Relaxed structures from a DFT study of Pd on Ge's site at the perfect screw dislocation in Ge (Fd-3m)

They can include metastable forms and reference structures, such as a clean host or a free molecule. Learned potentials proposed many of the starting structures, and made any amorphous part.

The defect in the dipole's cell (Ge575Pd), relaxed in r2SCAN:
576
Lattice="21.2816 -19.7002 2.0054 20.7081 19.7002 -2.014 0 0 16.0607" pbc="T T T"
Ge 30.175 10.243 -1.012
Ge 27.845 9.46 -0.78
Ge 13.866 6.911 -0.657
Ge 13.868 9.372 -0.723
Ge 25.525 6.183 -0.568
Ge 16.186 10.213 -0.582
Ge 23.176 10.284 -0.571
Ge 25.489 13.584 -0.612
Ge 18.555 6.14 -0.486
Ge 20.87 6.983 -0.479
Ge 20.857 9.443 -0.524
Ge 16.181 12.674 -0.547
Ge 23.166 12.745 -0.517
Ge 18.498 13.512 -0.472
Ge 18.589 3.683 -0.339
Ge 18.47 15.97 -0.334
Ge 20.777 16.823 -0.313
Ge 20.709 19.279 -0.056
Ge 16.45 0.382 -0.027
Ge 40.799 0.406 0.004
Ge 14.192 -0.474 0.054
Ge 28.074 -0.338 0.115
Ge 5.836 0.47 0.086
Ge 25.778 -3.631 0.424
Ge 14.116 -2.938 0.377
Ge 5.715 2.92 0.375
Ge 36.072 3.634 0.39
Pd 30.249 0.701 0.452
Ge 33.753 2.784 0.508
Ge 28.124 -2.8 0.606
Ge 8.048 3.671 0.632
Ge 11.826 -6.299 0.745
Ge 11.836 -3.878 0.669
Ge 8.047 6.152 0.736
Ge 30.458 -6.96 0.884
Ge 31.356 6.941 0.857
Ge 31.355 9.41 0.94
Ge 30.463 -9.43 0.959
Ge 10.359 9.425 1.016
Ge 9.473 -6.993 1.08
Ge 10.361 6.956 1.095
Ge 32.762 -6.125 1.222
Ge 29.033 3.681 1.197
Ge 29.027 6.157 1.151
Ge 12.692 10.21 1.234
Ge 32.74 -3.63 1.325
Ge 26.679 10.278 1.274
Ge 26.676 12.749 1.342
Ge 7.065 -2.778 1.438
Ge 12.755 2.8 1.408
Ge 15.051 6.111 1.4
Ge 17.361 9.406 1.442
Ge 24.35 9.466 1.418
Ge 15.005 13.495 1.446
Ge 22.044 6.167 1.536
Ge 17.372 6.946 1.494
Ge 24.362 7.005 1.451
Ge 19.679 10.246 1.483
Ge 19.666 12.704 1.529
Ge 21.981 13.546 1.516
Ge 4.75 -3.646 1.561
Ge 35.086 -2.921 1.588
Ge 26.714 2.889 1.579
Ge 15.073 3.649 1.554
Ge 10.756 -0.569 1.678
Ge 19.764 2.859 1.705
Ge 22.072 3.707 1.678
Ge 21.947 16.004 1.662
Ge 34.936 -0.475 1.885
Ge 17.544 -0.451 2.042
Ge 24.398 -0.409 1.999
Ge 2.286 0.438 1.988
Ge 12.973 0.371 1.968
Ge 19.846 0.405 1.989
Ge 26.671 0.432 1.957
Ge 37.27 0.379 1.984
Ge 6.975 -0.342 2.116
Ge 20.037 -16.839 2.273
Ge 22.344 -15.985 2.296
Ge 22.238 -3.701 2.31
Ge 17.595 -2.91 2.283
Ge 37.249 2.827 2.348
Ge 22.321 -13.526 2.434
Ge 19.955 -7 2.442
Ge 15.287 -3.757 2.386
Ge 24.546 -2.85 2.362
Ge 4.543 3.74 2.388
Ge 17.658 -12.762 2.473
Ge 24.636 -12.685 2.512
Ge 17.649 -10.302 2.527
Ge 24.635 -10.223 2.549
Ge 19.967 -9.459 2.485
Ge 15.299 -6.216 2.524
Ge 22.27 -6.157 2.455
Ge 15.338 -13.602 2.564
Ge 26.958 -6.919 2.633
Ge 10.625 -2.895 2.615
Ge 32.525 3.61 2.642
Ge 12.982 -9.509 2.73
Ge 26.951 -9.379 2.692
Ge 12.985 -7.055 2.739
Ge 29.324 -3.654 2.736
Ge 29.295 -6.125 2.836
Ge 9.203 3.008 2.766
Ge 32.538 6.083 2.793
Ge 30.027 0.438 2.987
Ge 9.104 0.597 3.05
Ge 30.176 10.249 3.004
Ge 33.97 -7.031 3.229
Ge 8.299 -6.136 3.159
Ge 30.188 2.872 3.185
Ge 11.55 6.117 3.174
Ge 27.867 6.955 3.233
Ge 27.855 9.433 3.238
Ge 8.315 -3.659 3.282
Ge 11.555 3.645 3.318
Ge 13.861 9.407 3.297
Ge 31.628 -2.877 3.396
Ge 25.532 6.185 3.45
Ge 13.872 6.94 3.364
Ge 16.188 10.22 3.433
Ge 23.173 10.275 3.441
Ge 25.483 13.572 3.389
Ge 18.547 6.133 3.526
Ge 20.864 6.977 3.532
Ge 20.853 9.437 3.488
Ge 16.176 12.679 3.465
Ge 23.163 12.736 3.494
Ge 18.492 13.519 3.544
Ge 36.268 -3.746 3.59
Ge 3.544 -2.84 3.629
Ge 16.264 2.822 3.622
Ge 25.555 3.729 3.585
Ge 38.579 -2.906 3.694
Ge 23.245 2.887 3.705
Ge 18.578 3.673 3.672
Ge 18.466 15.98 3.682
Ge 20.773 16.827 3.706
Ge 38.518 -0.449 3.932
Ge 3.379 -0.395 3.983
Ge 21.013 -0.422 4.025
Ge 27.925 -0.361 3.969
Ge 16.311 0.375 3.995
Ge 23.3 0.435 3.995
Ge 33.932 0.362 4.034
Ge 40.824 0.403 3.987
Ge 20.691 19.281 3.984
Ge 13.992 -0.489 4.103
Ge 5.637 0.457 4.066
Ge 23.52 -16.808 4.276
Ge 18.857 -16.028 4.315
Ge 18.765 -3.732 4.307
Ge 21.072 -2.877 4.286
Ge 18.789 -6.191 4.443
Ge 25.735 -3.658 4.439
Ge 14.112 -2.939 4.391
Ge 31.718 -0.57 4.39
Ge 5.713 2.921 4.391
Ge 36.06 3.642 4.421
Ge 18.832 -13.568 4.459
Ge 25.808 -13.503 4.523
Ge 21.148 -12.723 4.452
Ge 21.138 -10.263 4.496
Ge 23.456 -9.422 4.541
Ge 16.474 -7.033 4.519
Ge 23.447 -6.962 4.49
Ge 14.158 -12.798 4.62
Ge 16.476 -9.493 4.551
Ge 25.764 -6.12 4.592
Ge 11.779 -3.693 4.644
Ge 28.042 -2.796 4.573
Ge 33.742 2.795 4.557
Ge 28.129 -12.687 4.699
Ge 14.161 -10.341 4.689
Ge 28.129 -10.23 4.716
Ge 11.78 -6.174 4.746
Ge 7.992 3.859 4.687
Ge 8.002 6.279 4.767
Ge 30.468 -6.99 4.907
Ge 31.355 6.939 4.867
Ge 30.458 -9.449 4.974
Ge 10.365 9.428 5.035
Ge 31.356 9.406 4.951
Ge 9.466 -6.98 5.103
Ge 10.357 6.967 5.105
Ge 32.823 -6.303 5.24
Ge 29.042 6.127 5.22
Ge 32.834 -3.887 5.32
Ge 29.048 3.649 5.3
Ge 12.695 10.207 5.288
Ge 26.668 10.29 5.272
Ge 7.073 -2.819 5.419
Ge 15.048 6.1 5.415
Ge 24.347 9.464 5.43
Ge 26.662 12.752 5.351
Ge 12.766 2.762 5.456
Ge 22.038 6.169 5.547
Ge 17.37 6.941 5.51
Ge 24.356 7.005 5.463
Ge 17.36 9.404 5.457
Ge 19.68 10.245 5.497
Ge 19.668 12.706 5.541
Ge 15.015 13.485 5.475
Ge 21.987 13.549 5.528
Ge 4.754 -3.666 5.562
Ge 35.107 -2.938 5.61
Ge 26.715 2.91 5.607
Ge 15.081 3.63 5.574
Ge 9.072 0.549 5.693
Ge 19.757 2.859 5.714
Ge 22.065 3.711 5.686
Ge 21.955 16.01 5.674
Ge 35.179 -0.475 5.933
Ge 17.541 -0.455 6.006
Ge 6.855 -0.39 5.981
Ge 24.483 -0.393 6.032
Ge 19.826 0.404 5.976
Ge 37.437 0.375 6.01
Ge 26.785 0.464 5.953
Ge 12.858 0.327 6.133
Ge 2.285 0.435 6.053
Ge 20.044 -16.844 6.281
Ge 22.351 -15.995 6.306
Ge 22.242 -3.692 6.333
Ge 17.588 -2.91 6.289
Ge 22.326 -13.535 6.447
Ge 15.283 -3.761 6.404
Ge 24.551 -2.841 6.387
Ge 37.276 2.82 6.353
Ge 4.542 3.739 6.401
Ge 17.656 -12.757 6.492
Ge 24.641 -12.693 6.528
Ge 17.649 -10.297 6.544
Ge 19.966 -9.455 6.504
Ge 19.957 -6.996 6.463
Ge 15.299 -6.219 6.53
Ge 22.272 -6.152 6.473
Ge 15.338 -13.599 6.59
Ge 24.631 -10.235 6.563
Ge 26.947 -6.955 6.637
Ge 9.202 2.874 6.634
Ge 12.977 -9.501 6.714
Ge 26.957 -9.42 6.7
Ge 12.978 -7.04 6.703
Ge 29.264 -3.672 6.698
Ge 32.507 3.631 6.689
Ge 29.271 -6.14 6.835
Ge 10.628 -3.023 6.777
Ge 32.525 6.106 6.815
Ge 31.739 -0.635 6.989
Ge 30.174 10.248 7.015
Ge 10.728 -0.613 7.064
Ge 8.279 -6.134 7.18
Ge 31.621 -3.044 7.242
Ge 11.53 6.11 7.183
Ge 27.836 7.025 7.222
Ge 27.839 9.475 7.241
Ge 33.979 -7.04 7.309
Ge 8.276 -3.663 7.328
Ge 30.192 2.863 7.334
Ge 11.513 3.636 7.303
Ge 13.869 9.371 7.319
Ge 13.867 6.911 7.38
Ge 25.49 13.58 7.411
Ge 18.557 6.141 7.543
Ge 25.524 6.194 7.464
Ge 20.873 6.982 7.55
Ge 20.859 9.443 7.505
Ge 16.188 10.21 7.452
Ge 23.179 10.283 7.457
Ge 16.183 12.671 7.488
Ge 23.167 12.744 7.511
Ge 36.281 -3.758 7.608
Ge 3.562 -2.843 7.636
Ge 16.285 2.83 7.649
Ge 25.536 3.738 7.604
Ge 18.498 13.51 7.562
Ge 38.584 -2.91 7.722
Ge 23.229 2.893 7.716
Ge 18.592 3.683 7.691
Ge 18.471 15.969 7.701
Ge 20.778 16.823 7.721
Ge 33.86 0.317 7.897
Ge 38.538 -0.456 8.001
Ge 3.513 -0.394 8.009
Ge 20.972 -0.421 8.027
Ge 16.457 0.383 8.005
Ge 23.266 0.437 7.98
Ge 40.817 0.405 8.032
Ge 20.707 19.278 7.982
Ge 14.196 -0.472 8.086
Ge 27.84 -0.394 8.055
Ge 5.833 0.47 8.117
Ge 23.516 -16.806 8.3
Ge 18.872 -16.021 8.324
Ge 18.755 -3.726 8.321
Ge 21.059 -2.876 8.3
Ge 30.059 0.547 8.297
Ge 14.118 -2.937 8.407
Ge 5.714 2.92 8.406
Ge 36.076 3.626 8.419
Ge 18.841 -13.564 8.47
Ge 25.81 -13.502 8.547
Ge 21.154 -12.72 8.462
Ge 21.143 -10.262 8.509
Ge 16.465 -7.03 8.536
Ge 23.449 -6.962 8.505
Ge 18.779 -6.186 8.458
Ge 25.745 -3.666 8.452
Ge 33.763 2.758 8.535
Ge 14.148 -12.778 8.637
Ge 16.472 -9.49 8.567
Ge 23.459 -9.421 8.554
Ge 25.769 -6.127 8.601
Ge 28.062 -2.822 8.603
Ge 14.146 -10.309 8.701
Ge 11.838 -3.876 8.699
Ge 8.047 3.671 8.663
Ge 28.123 -12.666 8.766
Ge 28.126 -10.212 8.761
Ge 11.827 -6.296 8.775
Ge 8.046 6.151 8.767
Ge 30.461 -6.973 8.912
Ge 31.353 6.97 8.89
Ge 30.462 -9.439 8.989
Ge 10.359 9.423 9.049
Ge 31.361 9.431 8.97
Ge 9.473 -6.991 9.108
Ge 10.361 6.955 9.127
Ge 28.998 6.279 9.215
Ge 32.779 -6.178 9.264
Ge 28.986 3.861 9.27
Ge 12.691 10.208 9.281
Ge 26.677 10.289 9.3
Ge 32.779 -3.707 9.362
Ge 12.756 2.8 9.44
Ge 15.053 6.11 9.434
Ge 24.351 9.471 9.449
Ge 26.675 12.756 9.37
Ge 7.064 -2.779 9.466
Ge 17.374 6.945 9.525
Ge 24.359 7.012 9.483
Ge 17.363 9.405 9.475
Ge 19.681 10.244 9.515
Ge 15.007 13.489 9.485
Ge 21.983 13.544 9.547
Ge 4.75 -3.649 9.587
Ge 35.108 -2.94 9.619
Ge 26.711 2.922 9.611
Ge 15.074 3.648 9.586
Ge 22.044 6.169 9.568
Ge 19.668 12.703 9.561
Ge 10.757 -0.568 9.707
Ge 19.766 2.86 9.738
Ge 22.072 3.709 9.711
Ge 21.948 16.002 9.695
Ge 35.013 -0.491 9.909
Ge 24.381 -0.395 10.042
Ge 2.284 0.436 10.024
Ge 12.974 0.372 9.999
Ge 19.851 0.407 10.034
Ge 37.32 0.376 10.014
Ge 26.638 0.462 9.972
Ge 17.548 -0.45 10.081
Ge 6.973 -0.343 10.146
Ge 20.044 -16.839 10.298
Ge 22.349 -15.984 10.325
Ge 22.237 -3.697 10.342
Ge 17.598 -2.908 10.316
Ge 15.289 -3.753 10.418
Ge 24.542 -2.842 10.389
Ge 37.27 2.826 10.37
Ge 4.544 3.741 10.42
Ge 22.323 -13.525 10.463
Ge 17.659 -12.763 10.503
Ge 24.637 -12.684 10.543
Ge 19.967 -9.459 10.515
Ge 19.955 -6.999 10.473
Ge 22.269 -6.155 10.485
Ge 15.339 -13.606 10.59
Ge 17.649 -10.302 10.557
Ge 24.634 -10.223 10.578
Ge 15.303 -6.21 10.554
Ge 10.626 -2.894 10.645
Ge 26.951 -9.378 10.721
Ge 26.955 -6.92 10.658
Ge 29.305 -3.648 10.734
Ge 32.558 3.646 10.66
Ge 12.987 -9.496 10.76
Ge 12.99 -7.045 10.769
Ge 9.202 3.007 10.796
Ge 32.552 6.114 10.815
Ge 29.291 -6.121 10.853
Ge 30.09 0.615 10.903
Ge 30.177 10.265 11.036
Ge 9.103 0.596 11.078
Ge 8.299 -6.132 11.187
Ge 30.202 3.022 11.18
Ge 11.55 6.117 11.206
Ge 33.97 -7.032 11.287
Ge 8.315 -3.658 11.311
Ge 11.554 3.645 11.349
Ge 27.846 7.024 11.286
Ge 13.862 9.405 11.336
Ge 27.846 9.481 11.286
Ge 31.62 -2.879 11.362
Ge 13.873 6.938 11.399
Ge 25.485 13.571 11.423
Ge 25.528 6.199 11.486
Ge 20.855 9.436 11.52
Ge 16.189 10.219 11.467
Ge 23.174 10.276 11.474
Ge 16.177 12.678 11.503
Ge 23.165 12.736 11.526
Ge 36.271 -3.752 11.63
Ge 25.551 3.741 11.619
Ge 18.548 6.133 11.558
Ge 20.864 6.977 11.564
Ge 18.493 13.518 11.577
Ge 38.579 -2.908 11.732
Ge 3.546 -2.844 11.661
Ge 16.265 2.821 11.653
Ge 23.246 2.893 11.742
Ge 18.578 3.673 11.704
Ge 18.464 15.979 11.719
Ge 20.772 16.826 11.739
Ge 27.991 -0.321 11.921
Ge 38.513 -0.452 11.987
Ge 3.378 -0.398 12.017
Ge 16.31 0.374 12.028
Ge 33.982 0.378 12.023
Ge 40.82 0.401 12.032
Ge 20.689 19.28 12.024
Ge 13.991 -0.489 12.135
Ge 21.032 -0.415 12.074
Ge 23.327 0.443 12.053
Ge 5.636 0.457 12.098
Ge 31.754 -0.538 12.235
Ge 23.521 -16.809 12.307
Ge 18.871 -16.024 12.341
Ge 18.77 -3.726 12.341
Ge 21.079 -2.871 12.321
Ge 14.113 -2.937 12.422
Ge 5.713 2.921 12.423
Ge 36.091 3.655 12.438
Ge 18.838 -13.564 12.487
Ge 21.154 -12.717 12.481
Ge 21.144 -10.256 12.526
Ge 16.479 -7.025 12.549
Ge 23.456 -6.95 12.519
Ge 18.795 -6.184 12.475
Ge 25.749 -3.634 12.461
Ge 25.809 -13.501 12.554
Ge 14.171 -12.782 12.645
Ge 16.483 -9.484 12.581
Ge 23.463 -9.413 12.57
Ge 25.775 -6.102 12.618
Ge 28.063 -2.765 12.584
Ge 33.78 2.811 12.56
Ge 28.13 -12.684 12.73
Ge 14.168 -10.327 12.717
Ge 28.13 -10.224 12.746
Ge 11.78 -3.688 12.675
Ge 7.992 3.859 12.718
Ge 11.782 -6.167 12.776
Ge 8.002 6.281 12.798
Ge 30.461 -6.977 12.931
Ge 31.367 6.957 12.892
Ge 30.459 -9.441 13.003
Ge 31.361 9.422 12.98
Ge 9.468 -6.969 13.134
Ge 10.357 6.972 13.135
Ge 10.363 9.435 13.064
Ge 29.049 6.172 13.24
Ge 32.8 -6.252 13.278
Ge 29.057 3.697 13.294
Ge 12.689 10.227 13.316
Ge 26.664 10.3 13.322
Ge 32.795 -3.815 13.352
Ge 7.074 -2.82 13.45
Ge 15.05 6.095 13.446
Ge 26.661 12.76 13.394
Ge 12.765 2.761 13.486
Ge 17.37 6.94 13.541
Ge 24.352 7.008 13.5
Ge 17.362 9.403 13.489
Ge 24.346 9.467 13.466
Ge 19.681 10.244 13.528
Ge 15.008 13.494 13.505
Ge 4.756 -3.667 13.595
Ge 35.092 -2.931 13.639
Ge 26.735 2.915 13.627
Ge 15.081 3.627 13.605
Ge 22.036 6.17 13.581
Ge 19.671 12.705 13.572
Ge 21.989 13.549 13.56
Ge 9.072 0.549 13.722
Ge 19.756 2.86 13.747
Ge 22.063 3.712 13.72
Ge 21.958 16.01 13.705
Ge 17.541 -0.455 14.039
Ge 35.118 -0.473 13.985
Ge 6.856 -0.39 14.011
Ge 19.826 0.405 14.011
Ge 26.945 0.481 14.009
Ge 24.583 -0.371 14.08
Ge 2.284 0.434 14.088
Ge 37.395 0.378 14.059
Ge 12.854 0.326 14.163
Ge 20.046 -16.844 14.313
Ge 22.352 -15.994 14.338
Ge 17.589 -2.909 14.32
Ge 15.284 -3.758 14.435
Ge 22.262 -3.677 14.364
Ge 24.58 -2.821 14.42
Ge 37.273 2.827 14.387
Ge 4.541 3.74 14.432
Ge 22.328 -13.533 14.477
Ge 17.667 -12.748 14.52
Ge 19.975 -9.446 14.534
Ge 19.967 -6.986 14.493
Ge 22.286 -6.139 14.504
Ge 15.35 -13.586 14.614
Ge 24.643 -12.69 14.559
Ge 17.656 -10.288 14.574
Ge 24.634 -10.23 14.593
Ge 15.302 -6.216 14.561
Ge 12.983 -9.493 14.743
Ge 26.959 -9.413 14.73
Ge 12.98 -7.034 14.733
Ge 26.949 -6.945 14.666
Ge 29.257 -3.655 14.721
Ge 9.203 2.874 14.664
Ge 32.557 3.646 14.67
Ge 10.628 -3.023 14.809
Ge 31.54 -0.454 14.84
Ge 32.537 6.121 14.838
Ge 29.271 -6.13 14.864
Ge 10.726 -0.613 15.096
Ge 8.279 -6.132 15.214
Ge 30.271 2.765 15.189
Ge 11.529 6.112 15.212
Ge 33.964 -7.01 15.337
Ge 31.566 -2.898 15.257
Ge 11.513 3.637 15.332
Ge 27.844 7 15.265
Ge 8.277 -3.661 15.361
Ge 36.264 -3.748 15.641
Ge 25.547 3.725 15.632
Ge 3.565 -2.843 15.667
Ge 16.284 2.828 15.679
Ge 23.235 2.893 15.744
Ge 38.572 -2.906 15.754
Ge 33.735 0.352 15.942
Ge 38.511 -0.453 16.042
Ge 3.518 -0.394 16.039
Ge 20.991 -0.419 16.049
Ge 23.297 0.436 16.002
Ge 23.515 -16.807 16.333
Ge 21.067 -2.873 16.329
Ge 18.873 -16.021 16.355
Ge 18.759 -3.723 16.35
Ge 18.842 -13.561 16.501
Ge 21.157 -12.716 16.493
Ge 21.149 -10.255 16.539
Ge 23.464 -6.946 16.537
Ge 18.783 -6.183 16.488
Ge 25.811 -13.501 16.578
Ge 16.477 -9.487 16.598
Ge 23.468 -9.41 16.584
Ge 16.467 -7.027 16.566
Ge 25.79 -6.105 16.634
Ge 14.162 -12.771 16.664
Ge 14.149 -10.303 16.73
Ge 28.124 -12.663 16.796
Ge 28.127 -10.208 16.792
